crystal; case; functional; remark; result
clean (110) facet of W; "reaction Mo(cht)(CO)3 → C10H7MoO3* + H* (by C-H scission; Mo(cht)(CO)3 = tricarbonyl(cycloheptatriene)molybdenum) at a full inhibitor layer of (dimethylamino)trimethylsilane (bound by SiMe3(NMe2) → SiC5H14N* + ½ H2; 2.0 per nm²), less one molecule per cell,, 1.48 nm² supercell, gas pressure 10 Pa"; transition-state theory on r²SCAN+rVV10; "not checked against measurements; an unconfirmed saddle; assumes that the H is carried off; other bonds change too; with estimated vibrations"; "log10 of net reaction events per site per second at 150 °C, disregarding competing reactions 4.2; log10 of net reaction events per site per second at 250 °C, disregarding competing reactions 4.1; log10 of net reaction events per site per second at 350 °C, disregarding competing reactions 4.1"
Ru(0001), with a full layer of H in fcc hollows; "reaction HfCp(NMe2)3 → C11H22HfN3* + H* (by C-H scission; HfCp(NMe2)3 = (cyclopentadienyl)tris(dimethylamido)hafnium), 1.01 nm² cell, gas at 10 Pa"; transition-state theory on optB88-vdW//r²SCAN+rVV10; "r2SCAN+rVV10 missed its lab check on sticking probabilities; a lower, reacted state exists; another reaction may be faster; assumes that the H is carried off"; "log10 of net reaction events per site per second at 150 °C, disregarding competing reactions -3.9; log10 of net reaction events per site per second at 250 °C, disregarding competing reactions -3.6; log10 of net reaction events per site per second at 350 °C, disregarding competing reactions -3.3; log10 of net reaction events per site per second at 450 °C, disregarding competing reactions -3.1"
a-HfO2 (6.7 OH/nm²); "reaction O-H* + Hf(MeCp)2Me(OMe) → O-Hf(MeCp)2(OMe)* + CH4 (Hf(MeCp)2Me(OMe) = methoxo(methyl)bis(methylcyclopentadienyl)hafnium) at a full inhibitor layer of butylphosphonic acid (bound by BuPO3H2 + OH* → PC4H10O3* + H2O; 3.3 per nm²), 1.19 nm² supercell, gas pressure 10 Pa"; transition-state theory on optB88-vdW//r²SCAN+rVV10; "not checked against measurements; a spectator ligand has slipped on or left its metal; an unconfirmed saddle; one patch of a glass that a learned potential made; the separated products may be too high; with estimated vibrations"; "log10 of net reaction events per site per second at 150 °C, disregarding competing reactions -20.5; log10 of net reaction events per site per second at 250 °C, disregarding competing reactions -17.5; log10 of net reaction events per site per second at 350 °C, disregarding competing reactions -15.4"
clean (111) facet of Cu; "reaction [C4H9S]* + HfCp(NMe2)3 → NMe2* + [C4H9S]Hf(C5H5)(NMe2)2 (HfCp(NMe2)3 = (cyclopentadienyl)tris(dimethylamido)hafnium) at a full inhibitor layer of butanethiol (bound by BuSH → C4H9S* + ½ H2; 6.1 per nm²), 1.48 nm² supercell, gas pressure 10 Pa"; transition-state theory on rev-vdW-DF2//r²SCAN+rVV10; "not checked against measurements; a structure isn't fully relaxed; a surface atom is drawn up, over an unknown barrier; an inhibitor lifts off the surface, over an unknown barrier; from a constrained structure, not a true saddle; the final products' energy is unknown; with estimated vibrations"; "log10 of net reaction events per site per second at 150 °C, disregarding competing reactions -35.0; log10 of net reaction events per site per second at 250 °C, disregarding competing reactions -28.8; log10 of net reaction events per site per second at 350 °C, disregarding competing reactions -24.6"
amorphous SiO2 with 4.1 OH per nm²; "reaction O-[C4H12NSi]* + Ru(EtCp)(dmpd) → O-Ru(EtCp)* + [C4H12NSi]dmpd (Ru(EtCp)(dmpd) = (2,4-dimethylpentadienyl)(ethylcyclopentadienyl)ruthenium) at a full inhibitor layer of bis(dimethylamino)dimethylsilane (bound by SiMe2(NMe2)2 + H* → SiC4H12N* + C2H7N; 2.1 per nm²), 1.45 nm² cell, gas at 10 Pa"; transition-state theory on optB88-vdW//r²SCAN+rVV10; "not checked against measurements; from a constrained structure, not a true saddle; one patch of a glass that a learned potential made; the final products' energy is unknown; the slab has a lower form; with estimated vibrations"; "log10 of net reaction events per site per second at 150 °C, disregarding competing reactions -36.6; log10 of net reaction events per site per second at 250 °C, disregarding competing reactions -29.9; log10 of net reaction events per site per second at 350 °C, disregarding competing reactions -25.3"
a-Si3N4 with 4.3 NH2/nm² and 4.3 NH/nm²; reaction N-H* + RuCp2 → N-Ru(C5H5)* + CpH (RuCp2 = bis(cyclopentadienyl)ruthenium), 1.16 nm² supercell, gas pressure 10 Pa; transition-state theory on r²SCAN+rVV10; "this method missed its lab check on sticking probabilities; its edge-sharing tetrahedra may be unusually reactive; one patch of a glass that a learned potential made; the slab has a lower form"; "log10 of net reaction events per site per second at 150 °C, disregarding competing reactions -21.0; log10 of net reaction events per site per second at 250 °C, disregarding competing reactions -17.1; log10 of net reaction events per site per second at 350 °C, disregarding competing reactions -14.4; log10 of net reaction events per site per second at 450 °C, disregarding competing reactions -12.5"
2×1-reconstructed Si(100) with both atoms of each dimer terminated by one H apiece; reaction Si-H* + SiH3Me → Si-SiH2Me* + H2 (SiH3Me = methylsilane), 1.18 nm² supercell, gas pressure 10 Pa; transition-state theory on optB88-vdW//r²SCAN+rVV10; "r2SCAN+rVV10 missed its lab check on sticking probabilities; with estimated vibrations"; "log10 of net reaction events per site per second at 150 °C, disregarding competing reactions -22.3; log10 of net reaction events per site per second at 250 °C, disregarding competing reactions -17.8; log10 of net reaction events per site per second at 350 °C, disregarding competing reactions -14.6; log10 of net reaction events per site per second at 450 °C, disregarding competing reactions -12.4"
amorphous WO3 slab with a surface OH density of 4.1 per nm², modeling the native oxide on tungsten; "reaction O-H* + Ru(EtCp)2 → O-Ru(EtCp)* + EtCpH (Ru(EtCp)2 = bis(ethylcyclopentadienyl)ruthenium) at a full inhibitor layer of trimethoxy(propyl)silane (bound by Si(nPr)(OMe)3 + H* → SiC5H13O2* + CH4O; 2.0 per nm²), 1.46 nm² supercell, gas pressure 10 Pa"; transition-state theory on rev-vdW-DF2//r²SCAN+rVV10; "not checked against measurements; a surface atom is drawn up, over an unknown barrier; no saddle was found; one patch of a glass that a learned potential made; the products lie above the transition state; with estimated vibrations"; "log10 of net reaction events per site per second at 150 °C, disregarding competing reactions -32.0; log10 of net reaction events per site per second at 250 °C, disregarding competing reactions -26.2; log10 of net reaction events per site per second at 350 °C, disregarding competing reactions -22.3"
a-Al2O3 (7.2 OH/nm²); reaction OH* + EtOH → OEt* + H2O (EtOH = ethanol), 1.11 nm² supercell, gas pressure 10 Pa; transition-state theory on optB88-vdW//r²SCAN+rVV10; "r2SCAN+rVV10 missed its lab check on sticking probabilities; one patch of a glass that a learned potential made; the slab has a lower form"; "log10 of net reaction events per site per second at 150 °C, disregarding competing reactions 2.7; log10 of net reaction events per site per second at 250 °C, disregarding competing reactions 2.3; log10 of net reaction events per site per second at 350 °C, disregarding competing reactions 1.9; log10 of net reaction events per site per second at 450 °C, disregarding competing reactions 1.7"
clean TiN(100) surface; "reaction [C6H6N]* + Ru(tmm)(CO)3 → [C6H6N]Ru(tmm)(CO)2* + CO (Ru(tmm)(CO)3 = tricarbonyl(trimethylenemethane)ruthenium) at a full inhibitor layer of aniline (bound by aniline → C6H6N* + ½ H2; 4.5 per nm²), 1.78 nm² supercell, gas pressure 10 Pa"; transition-state theory on rev-vdW-DF2//r²SCAN+rVV10; "not checked against measurements; from a constrained structure, not a true saddle; its electronic state is in doubt; the final products' energy is unknown; with estimated vibrations"; "log10 of net reaction events per site per second at 150 °C, disregarding competing reactions -68.8; log10 of net reaction events per site per second at 250 °C, disregarding competing reactions -56.1; log10 of net reaction events per site per second at 350 °C, disregarding competing reactions -47.4"
amorphous TiO2 surface with 4.1 OH groups per nm² after Ru(tmm)(CO)3 reacts with O-H* to form O-Ru(CO)3(tmm·H)*; reaction Ru(CO)3(tmm·H)* + H2 → RuH(CO)3* + tmm·H2, 1.46 nm² supercell, gas pressure 10 Pa; transition-state theory on ωB97M-V//r²SCAN+rVV10; "not checked against measurements; one patch of a glass that a learned potential made; with estimated vibrations"; "log10 of net reaction events per site per second at 150 °C, disregarding competing reactions -14.7; log10 of net reaction events per site per second at 250 °C, disregarding competing reactions -11.3; log10 of net reaction events per site per second at 350 °C, disregarding competing reactions -9.0; log10 of net reaction events per site per second at 450 °C, disregarding competing reactions -7.3"
Cu2O(100) with 5.6 bridging OH per nm² (a model of copper's native oxide); reaction O-H* + Hf(NEtMe)4 → O-Hf(NEtMe)3* + HNEtMe (Hf(NEtMe)4 = tetrakis(ethylmethylamido)hafnium), 1.43 nm² cell, gas at 10 Pa; transition-state theory on optB88-vdW//r²SCAN+rVV10; "r2SCAN+rVV10 missed its lab check on sticking probabilities; an upper limit; no saddle was found"; "log10 of net reaction events per site per second at 150 °C, disregarding competing reactions 4.1; log10 of net reaction events per site per second at 250 °C, disregarding competing reactions 4.1; log10 of net reaction events per site per second at 350 °C, disregarding competing reactions 4.0; log10 of net reaction events per site per second at 450 °C, disregarding competing reactions 4.0"